DFT results

| formula | case | theory | remark | result |
|---|---|---|---|---|
| HF2⁻-induced Si–C bond scission in SiF3–CH3 (low-k OSG cluster model) in aqueous solution | 6 extra explicit H2O, [etchant] = 1 M, associative pathway | LC-ωPBE-D3(BJ)/SMD//B3LYP-D4 | this method missed its lab check; no saddle was found, so a constrained structure stands in for it | relative Gibbs energy of TS1 (Si-F bond forming and H transfer, 25 °C, separated reactants taken as zero) 41.5 kJ/mol |
| the aqueous cleavage of the W-O bond of WO2(OH)-OWO2OH (a cluster model of WO3) by HF | 3 further explicit waters, etchant at 1 mol/L, a path on which the metal first binds the new group | DLPNO-CCSD(T)/CBS//B3LYP-D4 plus ωB97M-V/SMD solvation | this method missed its lab check; in ωB97M-V/SMD it lies below a neighboring minimum, so is no barrier from that side; includes the metal's uptake of water; the metal may hold too few waters; forms with a further bridge, which can be much lower, were left out | ΔG of TS1 for W-F bond formation at 25 °C with respect to the separate reactants -4.7 kJ/mol |
| NH3-assisted hydrolysis of the Si–O bond in the SiO2 cluster model SiF3-OSiH3 in aqueous solution | 3 extra explicit H2O, [etchant] = 1 M, associative pathway | DLPNO-CCSD(T)/CBS//B3LYP-D4 plus ωB97M-V/SMD solvation | this method missed its lab check; no saddle was found, so a constrained structure stands in for it; in ωB97M-V/SMD it lies below a neighboring minimum, so is no barrier from that side | ΔG of TS1 for Si-O bond formation at 25 °C with respect to the separate reactants 33.5 kJ/mol |
| the aqueous cleavage of the Si-C bond of SiF3-CH3 (a cluster model of a low-k organosilicate) by F⁻ | no further explicit waters, etchant at 1 mol/L, associative path | r2SCAN-D4/SMD//B3LYP-D4 | this method missed its lab check; no saddle was found, so a constrained structure stands in for it; in ωB97M-V/SMD it lies below a neighboring minimum, so is no barrier from that side; with so few waters the separated reactants lie too high, so the etchant seems too reactive | ΔG of TS1 for Si-F bond formation at 25 °C with respect to the separate reactants 13.1 kJ/mol |
| water attack on cluster-modeled SiGe (SiH(GeH3)(SiH3)-GeH3) with Si-Ge bond rupture in aqueous solution | microsolvated by 3 additional waters, in pure water, associative channel | LC-ωPBE-D3(BJ)/SMD//B3LYP-D4 | this method missed its lab check; in ωB97M-V/SMD it lies below a neighboring minimum, so is no barrier from that side | Gibbs free energy of the first transition state (Si-O bond formation and 2 H transfers) relative to the separated reactants at 25 °C 120.3 kJ/mol |
| aqueous cleavage of the Si-O bond of Si(CH2Cl)(OH)2-OSiH3 (a cluster model of a low-k film or a silane's monolayer) by water | microsolvated by 3 additional waters, in pure water, associative channel | PBE0-D3(BJ)/SMD//B3LYP-D4 | this method missed its lab check; in ωB97M-V/SMD it lies below a neighboring minimum, so is no barrier from that side | Gibbs free energy of the first transition state (Si-O bond formation and 2 H transfers) relative to the separated reactants at 25 °C 80.9 kJ/mol; Gibbs free energy change from the isolated reactants to the second transition state (hydrogen transfer) at 25 °C 77.7 kJ/mol; Gibbs free energy change from the isolated reactants to transition state 3 (silicon–oxygen bond scission) at 25 °C 81.3 kJ/mol |
| water attack on cluster-modeled SiGe (Si(SiH3)2(OH)-GeH3) with Si-Ge bond rupture in aqueous solution | microsolvated by 3 additional waters, in pure water, direct adduct-free channel | ωB97M-V/SMD//B3LYP-D4 | this method missed its lab check; in ωB97M-V/SMD it lies below a neighboring minimum, so is no barrier from that side | Gibbs free energy of the first transition state (Si–O formation, Si–Ge cleavage and H transfer) relative to the separated reactants at 25 °C 74.3 kJ/mol; Gibbs free energy change from the isolated reactants to the second transition state (hydrogen transfer) at 25 °C 69.8 kJ/mol |
| oxidative attack of aqueous HO2⁻ on the Ge–H bond of GeF3-H | 3 additional explicit water molecules, 1 M etchant, stepwise oxidation | ωB97M-V/C-PCM//B3LYP-D4 | this method missed its lab check; no saddle was found, so a constrained structure stands in for it; in ωB97M-V/SMD it lies below a neighboring minimum, so is no barrier from that side | ΔG of TS1 for Ge-O bond formation at 25 °C with respect to the separate reactants 24.6 kJ/mol |
| Si–Ge bond oxidation in Si(GeH3)F2-GeH3 (SiGe model cluster) by aqueous HO2⁻ | 3 additional explicit water molecules, 1 M etchant, stepwise oxidation | LC-ωPBE-D3(BJ)/SMD//B3LYP-D4 | this method missed its lab check; no saddle was found, so a constrained structure stands in for it; in ωB97M-V/SMD it lies below a neighboring minimum, so is no barrier from that side | ΔG of TS1 for Si-O bond formation at 25 °C with respect to the separate reactants 22.6 kJ/mol |
| wet-etch step in which aqueous F⁻ breaks the Si-Cl bond of SiH(SiH3)2-Cl (a model cluster for silicon previously etched with a halogen) | 3 extra explicit H2O, [etchant] = 1 M, associative pathway | r2SCAN-D4/SMD//B3LYP-D4 | this method missed its lab check; no saddle was found, so a constrained structure stands in for it; in ωB97M-V/SMD it lies below a neighboring minimum, so is no barrier from that side | ΔG of TS1 for Si-F bond formation at 25 °C with respect to the separate reactants 29.4 kJ/mol |
| Si-Si oxidation by H2O2(aq) at SiF2-Si (edge of H-passivated Si10 cage, Si(100) cluster model) | 3 additional explicit water molecules, 1 M etchant, stepwise oxidation | ωB97M-V/C-PCM//B3LYP-D4 | this method missed its lab check; in ωB97M-V/SMD it lies below a neighboring minimum, so is no barrier from that side | relative Gibbs energy of TS1 (Si-O bond forming and H transfer, 25 °C, separated reactants taken as zero) 39.5 kJ/mol |
| the aqueous cleavage of the Si-H bond of Si(GeH3)F2-H (a cluster model of SiGe) by HF2⁻ | 3 further explicit waters, etchant at 1 mol/L, associative path | r2SCAN-D4/SMD//B3LYP-D4 | this method missed its lab check; in ωB97M-V/SMD it lies below a neighboring minimum, so is no barrier from that side | ΔG of TS1 for Si-F bond formation at 25 °C with respect to the separate reactants 21.0 kJ/mol |
| the aqueous cleavage of the Si-Si bond of SiH-Si across the dimer of a nine-atom cage cut from Si(100) and capped with H (a cluster model of silicon) by HF | 3 further explicit waters, etchant at 1 mol/L, direct path with no adduct | ωB97M-V/SMD//B3LYP-D4 | this method missed its lab check; no saddle was found, so a constrained structure stands in for it | Gibbs energy of the first transition state relative to the separated reactants (Si-F forms, Si-Si breaks and 2 H transfers, 25 °C) 94.6 kJ/mol |
| reaction SiH2F-SiH3 + HF2⁻ (Si-Si cleavage, aqueous, Si cluster model) | 3 extra explicit H2O, [etchant] = 1 M, associative pathway | ωB97M-V/C-PCM//B3LYP-D4 | this method missed its lab check; no saddle was found, so a constrained structure stands in for it | ΔG of TS1 for Si-F bond formation at 25 °C with respect to the separate reactants 35.0 kJ/mol |
| the aqueous cleavage of the Ge-H bond of GeH(SiH3)F-H (a cluster model of SiGe) by OH⁻ | 3 further explicit waters, etchant at 1 mol/L, associative path | ωB97M-V/C-PCM//B3LYP-D4 | this method missed its lab check; no saddle was found, so a constrained structure stands in for it | ΔG of TS1 for Ge-O bond formation at 25 °C with respect to the separate reactants 41.4 kJ/mol |
| the aqueous cleavage of the Si-C bond of SiF3-CH3 (a cluster model of a low-k organosilicate) by water (helped by ethylenediamine) | 3 further explicit waters, etchant at 1 mol/L, associative path | PBE0-D3(BJ)/SMD//B3LYP-D4 | this method missed its lab check; in ωB97M-V/SMD it lies below a neighboring minimum, so is no barrier from that side | relative Gibbs energy of TS1 (Si-O bond forming and H transfer, 25 °C, separated reactants taken as zero) 34.8 kJ/mol |
| the aqueous oxidation of the Si-H bond of Si(GeH3)(SiH3)(OH)-H (a cluster model of SiGe) by H2O2 | 3 further explicit waters, etchant at 1 mol/L, multistep oxidation | PBE0-D3(BJ)/SMD//B3LYP-D4 | this method missed its lab check; in ωB97M-V/SMD it lies below a neighboring minimum, so is no barrier from that side | relative Gibbs energy of TS1 (Si-O bond forming and H transfer, 25 °C, separated reactants taken as zero) 67.5 kJ/mol |
| Si(GeH3)2(SiH3)-H + H2O (aqueous Si-H cleavage, SiGe cluster model) | microsolvated by 3 additional waters, in pure water, associative channel | r2SCAN-D4/SMD//B3LYP-D4 | this method missed its lab check; in ωB97M-V/SMD it lies below a neighboring minimum, so is no barrier from that side | Gibbs free energy of the first transition state (Si-O bond formation and 2 H transfers) relative to the separated reactants at 25 °C 100.2 kJ/mol |
| reaction Si(SiH3)F2-SiH3 + H2F3⁻ (Si-Si cleavage, aqueous, Si cluster model) | 3 extra explicit H2O, [etchant] = 1 M, associative pathway | ωB97M-V/SMD//B3LYP-D4 | this method missed its lab check; no saddle was found, so a constrained structure stands in for it | relative Gibbs energy of TS1 (Si-F bond forming and H transfer, 25 °C, separated reactants taken as zero) 29.2 kJ/mol; ΔG‡ of TS2 (Si–Si scission, 25 °C) measured from the separated reactants 60.6 kJ/mol |
| breaking of the Y-O bond in a cluster model of Y2O3, Y(OH)2(H2O)-OY(OH)2(H2O), on reaction with H3PO4 in the aqueous phase | 3 additional explicit H₂O, etchant at 1 mol L⁻¹, path starting with binding of the new group at the metal center | ωB97M-V/C-PCM//B3LYP-D4 | this method missed its lab check; no saddle was found, so a constrained structure stands in for it; in ωB97M-V/SMD it lies below a neighboring minimum, so is no barrier from that side; includes the metal's uptake of water; the metal may hold too few waters; forms with a further bridge, which can be much lower, were left out | ΔG of TS1 for Y-O bond formation at 25 °C with respect to the separate reactants -120.3 kJ/mol |
| the aqueous cleavage of the Si-N bond of SiF2-NH in the ring SiF2NH(SiH2NH)2 (a cluster model of silicon nitride) by HF with H3O⁺ | 3 further explicit waters, etchant at 1 mol/L, its parts already together, associative path | r2SCAN-D4/SMD//B3LYP-D4 | this method missed its lab check; in ωB97M-V/SMD it lies below a neighboring minimum, so is no barrier from that side | relative Gibbs energy of TS1 (Si-F bond forming and H transfer, 25 °C, separated reactants taken as zero) 31.5 kJ/mol |
| water attack on cluster-modeled SiO2 (Si(OH)3-OSiH3) with Si-O bond rupture in aqueous solution | microsolvated by 3 additional waters, in pure water, associative channel | DLPNO-CCSD(T)/CBS//B3LYP-D4 plus ωB97M-V/SMD solvation | this method missed its lab check; in ωB97M-V/SMD it lies below a neighboring minimum, so is no barrier from that side | ΔG of TS1 for Si-O bond formation at 25 °C with respect to the separate reactants 60.3 kJ/mol; ΔG(TS2, 2 H transfers) vs. separated reactants at 25 °C 94.5 kJ/mol; free energy of the third activated complex (H transfer) relative to the sum of the individual reactant free energies at 25 °C 87.4 kJ/mol |
| aqueous oxidation of the Si-Si bond of SiH(OSiH3)2-SiH3 (a cluster model of silicon's native oxide) by H2O2 | 3 additional explicit water molecules, 1 M etchant, stepwise oxidation | LC-ωPBE-D3(BJ)/SMD//B3LYP-D4 | this method missed its lab check; in ωB97M-V/SMD it lies below a neighboring minimum, so is no barrier from that side | relative Gibbs energy of TS1 (Si-O bond forming and H transfer, 25 °C, separated reactants taken as zero) 65.8 kJ/mol |
| attack of aqueous OH⁻ on SiGe beneath its native oxide (modeled by the Ge(OSiH3)3-SiH3 cluster) with rupture of the Ge–Si bond | 3 extra explicit H2O, [etchant] = 1 M, associative pathway | ωB97M-V/C-PCM//B3LYP-D4 | this method missed its lab check; in ωB97M-V/SMD it lies below a neighboring minimum, so is no barrier from that side | relative Gibbs energy of TS1 (Ge-O bond forming and H transfer, 25 °C, separated reactants taken as zero) 31.4 kJ/mol |
| the aqueous cleavage of the Si-H bond of Si-H on the dimer of a nine-atom cage cut from Si(100) and capped with H (a cluster model of silicon) by water | 3 further explicit waters, in pure water, associative path | r2SCAN-D4/SMD//B3LYP-D4 | this method missed its lab check; in ωB97M-V/SMD it lies below a neighboring minimum, so is no barrier from that side | Gibbs free energy of the first transition state (Si-O bond formation and 2 H transfers) relative to the separated reactants at 25 °C 101.0 kJ/mol |
| silicon–oxygen bond rupture by HF2⁻ together with NH4⁺ in water for the Si(OSiH3)2(CH3)–OSiH3 cluster representing a low-k organosilicate | associative reaction path, 1 M etchant as a preformed complex, 3 added explicit waters | LC-ωPBE-D3(BJ)/SMD//B3LYP-D4 | this method missed its lab check; in ωB97M-V/SMD it lies below a neighboring minimum, so is no barrier from that side | ΔG of TS1 for Si-F bond formation at 25 °C with respect to the separate reactants 68.3 kJ/mol; G_rel of transition state 2 (H transfer and Si–O bond rupture, 25 °C, zero at the isolated reactants) 66.7 kJ/mol |
| aqueous cleavage of the Si-O bond of SiF3-OSi(CH3)3 (a cluster model of a silylated oxide or low-k film) by F⁻ | 3 extra explicit H2O, [etchant] = 1 M, associative pathway | ωB97M-V/C-PCM//B3LYP-D4 | this method missed its lab check; no saddle was found, so a constrained structure stands in for it | ΔG of TS1 for Si-F bond formation at 25 °C with respect to the separate reactants 43.9 kJ/mol |
| peracetic acid oxidation of the Si-H bond of Si(OH)3-H in water | 3 additional explicit water molecules, 1 M etchant, stepwise oxidation | r2SCAN-D4/SMD//B3LYP-D4 | this method missed its lab check; in ωB97M-V/SMD it lies below a neighboring minimum, so is no barrier from that side | relative Gibbs energy of TS1 (Si-O bond forming and H transfer, 25 °C, separated reactants taken as zero) 54.3 kJ/mol |
| Ge–Si bond oxidation in GeHF2-SiH3 (SiGe model cluster) by aqueous HO2⁻ | 3 additional explicit water molecules, 1 M etchant, stepwise oxidation | ωB97M-V/C-PCM//B3LYP-D4 | this method missed its lab check; no saddle was found, so a constrained structure stands in for it | ΔG of TS1 for Ge-O bond formation at 25 °C with respect to the separate reactants 17.1 kJ/mol |
| the aqueous oxidation of the Ge-Ge bond of Ge(GeH3)3-GeH3 (a cluster model of germanium) by HO2⁻ | 3 further explicit waters, etchant at 1 mol/L, multistep oxidation | LC-ωPBE-D3(BJ)/SMD//B3LYP-D4 | this method missed its lab check; no saddle was found, so a constrained structure stands in for it | Gibbs free energy of the first transition state (Ge-O bond formation and Ge-Ge bond cleavage) relative to the separated reactants at 25 °C 100.8 kJ/mol |
| the aqueous cleavage of the Ge-H bond of Ge(GeH3)F2-H (a cluster model of germanium) by HF2⁻ | 3 further explicit waters, etchant at 1 mol/L, associative path | r2SCAN-D4/SMD//B3LYP-D4 | this method missed its lab check; no saddle was found, so a constrained structure stands in for it | ΔG of TS1 for Ge-F bond formation at 25 °C with respect to the separate reactants 28.0 kJ/mol |
| aqueous cleavage of the Si-O bond of SiH2(OH)-OSiH3 (a cluster model of hydrogen silsesquioxane) by acid hydrolysis with H3O⁺ | 3 extra explicit H2O, [etchant] = 1 M, associative pathway | LC-ωPBE-D3(BJ)/SMD//B3LYP-D4 | this method missed its lab check; in ωB97M-V/SMD it lies below a neighboring minimum, so is no barrier from that side; probably too high, as the hydronium must stay beside the bond | relative Gibbs energy of TS1 (Si-O bond forming and H transfer, 25 °C, separated reactants taken as zero) 79.2 kJ/mol; G_rel of transition state 2 (H transfer and Si–O bond rupture, 25 °C, zero at the isolated reactants) 75.4 kJ/mol |